Simulation summary

With rev-vdW-DF2, we obtain for WO(OH)Cl$_{2}$(a) → WOCl$_{2}$(a) + OH(a) on the tungsten (110) surface (remark: further bonds break past the saddle) a breaking W-O bond distance at the TS of 2.48 Å, a magnitude of the TS imaginary frequency with the slab atoms held fixed of 132 cm^-1, a q$_{ads}$(TS), net Bader charge of -1.65 e and a ZPVE correction to the forward barrier height of 0.01 eV.